DFT results

Within PET-OMAD-S+D3(BJ) (machine-learned potential), CuF3 (copper(III) fluoride) (R-3c) (+2.4% biaxial strain in the (10-10) plane, other dimensions held) is found to have a lowest zone-center optical phonon frequency (negative if imaginary) of 101.2 cm^-1. In4PAs2Sb (P-42m) was studied in PET-OMAD-S (machine-learned potential), where its GH equals 24.32 GPa, its VRH-averaged elastic modulus E equals 63.16 GPa, its elastic stiffness c11 equals 74.25 GPa, its elastic stiffness c12 equals 41.54 GPa, its elastic stiffness c13 equals 41.73 GPa and its elastic stiffness c33 equals 71.83 GPa.